Calculated properties

When AuCr3 (Cmmm) is calculated with RPA@r²SCAN (remark: not the ground state; doubtful), the formation energy is 0.26 eV atom⁻¹.
When CaFe4LaSi4 (P4/mmm) is calculated with SevenNet-0 (machine-learned potential), the formation energy is -0.59 eV atom⁻¹.
We ran AM05 on Ni2PtRu6 (P-3m1) (remark: doubtful: it includes the strain energy of another functional's geometry) and found that its formation energy is 0.12 eV atom⁻¹.
We ran DFT (PBEsol) on Cd3Cu3S3Se2Te (Cm) and found that its formation energy is -0.31 eV atom⁻¹.
We ran hybrid DFT (HSE06) on Cu3Nb (Pm-3m) (remark: doubtful: it includes the strain energy of another functional's geometry) and found that its formation energy is 0.39 eV atom⁻¹.
We ran DFT (r2SCAN) on AgCo9Cu2 (P-1) (ordering with P-1 symmetry, 50% of pairs unlike) (remark: doubtful: it includes the strain energy of another functional's geometry) and found that its formation energy is 0.18 eV atom⁻¹.
When Ti3Ta3C4 (P3m1) is calculated with hybrid DFT (HSE06), the formation energy is -0.68 eV atom⁻¹.
We ran DFT (PBEsol) on GaNiZr (P63/mmc) and found that its formation energy is -0.61 eV atom⁻¹.
We ran DFT (PBEsol) on Nb2Se5 (Pmma) and found that its formation energy is -0.36 eV atom⁻¹.
We ran rev-vdW-DF2 on Pt3SeS3Te2 (P3m1) (P3m1 order with 17% unlike pairs) and found that its formation energy is -0.38 eV atom⁻¹.
We ran MACE-MPA-0 (machine-learned potential) on AlN5Sc3Y (Imm2) and found that its formation energy is -1.64 eV atom⁻¹.
When Cu2ScInS4 (P2221) is calculated with MACE-MPA-0 (machine-learned potential), the formation energy is -0.81 eV atom⁻¹.
When Cr3Ge2V3 (R32) is calculated with MS-B86bl, the formation energy is -0.27 eV atom⁻¹.
We ran vdW-DF2 on MgPb3S4 (R-3m) and found that its formation energy is -0.93 eV atom⁻¹.
We ran DFT (PBEsol) on NO2ScSi (Imma) and found that its formation energy is -2.40 eV atom⁻¹.
We ran DFT (PBEsol) on Li2Na2Rb3Te4Tl (Fmm2) and found that its formation energy is -0.89 eV atom⁻¹.
We ran BEEF-vdW on Al3Pt2Rh (P4/mmm) and found that its formation energy is -0.96 eV atom⁻¹.
When Al2Li3PdZr2 (P3m1) is calculated with MACE-MPA-0 (machine-learned potential), the formation energy is -0.14 eV atom⁻¹.
We ran PET-OMat-S (machine-learned potential) on CuAgZnSiSe2Te2 (C2) and found that its formation energy is -0.25 eV atom⁻¹.
When Cr6GaPd (Pm-3) is calculated with DFT (LDA) (remark: doubtful: it includes the strain energy of another functional's geometry), the formation energy is 0.05 eV atom⁻¹.
We ran r²SCAN-L on CN5NbTiW4 (Pm) (remark: doubtful: it includes the strain energy of another functional's geometry) and found that its formation energy is -0.74 eV atom⁻¹.
We ran DFT (LDA) on KNaTlPO4 (I-4) (remark: doubtful: it includes the strain energy of another functional's geometry) and found that its formation energy is -2.12 eV atom⁻¹.
We ran DFT (PBEsol) on MgSc2Co (P4/mmm) and found that its formation energy is -0.23 eV atom⁻¹.
We ran DFT (LDA) on CMgZn (P-43m) (remark: doubtful: it includes the strain energy of another functional's geometry) and found that its formation energy is 0.41 eV atom⁻¹.
We ran PET-OMat-S (machine-learned potential) on Al3GaMn (Imma) and found that its formation energy is -0.15 eV atom⁻¹.
When GePb4Se4Te (R3m) is calculated with LAK (remark: doubtful: it includes the strain energy of another functional's geometry), the formation energy is -0.45 eV atom⁻¹.
We ran DFT (PBEsol) on NPbScTi (P-3m1) and found that its formation energy is -1.19 eV atom⁻¹.
When InPRu2 (Cmcm) is calculated with DFT (LDA) (remark: doubtful: it includes the strain energy of another functional's geometry), the formation energy is -0.33 eV atom⁻¹.
We ran PET-OMat-S (machine-learned potential) on AcBi2Li2Na (P-3m1) and found that its formation energy is -0.68 eV atom⁻¹.
When Cs3TaO4 (I-42m) is calculated with DFT (r2SCAN), the formation energy is -2.41 eV atom⁻¹.
When CoRuSi2Ti2 (R3m) is calculated with vdW-DF-cx (remark: doubtful: it includes the strain energy of another functional's geometry), the formation energy is -0.36 eV atom⁻¹.
We ran DFT (r2SCAN) on Mg7Pt3 (Im-3m) and found that its formation energy is -0.63 eV atom⁻¹.